First-principles data

Crystal  Symmetry  System  Theory  Remark  Result
Nb3Si2 (niobium silicide)  P4/mbm, No. 127  point defect Ir_Nb (6-fold site), 16.7% Ir  HSE12s  doubtful: the average over energy may be far from the value at the Fermi level itself, and can even change the other way  density of states within about 0.4 eV of the Fermi level 0.467 states/eV per atom
HfZrTi2Nb4Ge4  Amm2  -  BEEF-vdW  doubtful: it includes the strain energy of another functional's geometry  formation energy -0.54 eV/atom
Sr3AsClBr2  P4/mmm, No. 123  point defect S_Br, 1 in 8  MS0  doubtful: it includes the strain energy of another functional's geometry  substitution energy 1.51 eV
MgSc2ZrO (magnesium scandium zirconium oxide)  P2/m, No. 10  point defect F_O, 1 in 6  r²SCAN  -  density of states within about 0.4 eV of the Fermi level 0.644 states/eV per atom
Mo4Rh5Zn  P4/mmm  (101) surface, 10.8 Å film  r²SCAN  -  surface energy 2.76 J/m2
Li2RaGeSe4  I-42m, No. 121  (1 0 0) surface plane, 7.0 Å film  GGA-PBEsol  -  theoretical band gap 2.04 eV
KBa2BiO5 (potassium barium bismuth oxide)  Immm, No. 71  -  r²SCAN+D4  -  volume 18.7 Å³/atom
MnPd3Ga2 intermetallic  P4/mmm, No. 123  (1 1 0) surface plane, 6.6 Å film  r²SCAN  -  surface energy 1.00 J/m2
TiNbW4N6  Pmm2  P substituting for N (site 1 of 4), 1 in 12  r²SCAN  -  density of states within about 0.4 eV of the Fermi level 0.403 states/eV per atom
YLuNb2O8 (yttrium lutetium niobium oxide)  P2, No. 3  neutral point defect Va_Nb (site 2 of 2), 24-atom cell  r²SCAN  -  largest shift of a host atom 0.188 Å
CaZn2GaAl  I-4m2  (100) surface, 10.1 Å film  HSE  doubtful: it includes the strain energy of another functional's geometry  surface energy 0.99 J/m2
LaFe2AlO6 (lanthanum iron aluminum oxide)  Imm2, No. 44  -  CHGNet 0.3.0 (machine-learned potential)  -  bulk modulus 156 GPa
WS2O  P6/mmm  -  PET-MAD-S 1.6 (machine-learned potential)  doubtful: the cell and its end members may not have kept one structure  energy of mixing from WO3 and WS3 in the P6/mmm structure -2.760 meV/atom
VSn2S6  R-3  -  r²SCAN  doubtful: it includes the strain energy of another functional's geometry  formation energy -0.59 eV/atom
cobalt digermanide (CoGe2)  I4/mcm, No. 140  (1 0 1) surface plane, 3.8 Å film  PET-OMat-S (machine-learned potential)  -  surface energy 0.94 J/m2
Co  Fm-3m  (111) surface, 4.0 Å film  MVS  doubtful  magnetic moment 1.71 μB/atom
SrPb2F6 (strontium lead fluoride)  Immm, No. 71  (0 0 1) surface plane, 6.2 Å film  HLE16  -  theoretical band gap 5.68 eV
La2YBiTe2 (lanthanum yttrium bismuth telluride)  C2, No. 5  -  HSE  -  density of states within about 0.4 eV of the Fermi level 0.451 states/eV per atom; energy of mixing from Y3BiTe2 and La3BiTe2 in the Immm structure 9.703 meV/atom
HfTi3C2  P-3m1  neutral C vacancy (next to 2 Hf and 4 Ti), 36-atom cell  HSE  -  density of states within about 0.4 eV of the Fermi level 0.557 states/eV per atom
La2Y3ScTe6 (lanthanum yttrium scandium telluride)  P-1, No. 2  neutral point defect Sc_Y (site 2 of 2), 36-atom cell  GGA-PBEsol  -  density of states within about 0.4 eV of the Fermi level 0.694 states/eV per atom
HfZrAuAg  P4mm  (110) surface, 7.3 Å film  SCAN+rVV10  doubtful: it includes the strain energy of another functional's geometry  surface energy 1.83 J/m2
ZrTi2Re8Al  P3m1  -  HSE  doubtful: it includes the strain energy of another functional's geometry  formation energy -0.28 eV/atom
LaAuAsH  P3m1  -  GGA-PBEsol  -  bulk modulus 89 GPa
AgNiO2  C2/m  (100) surface, 5.2 Å film  r²SCAN+rVV10  -  largest spin moment on one atom 0.829 μB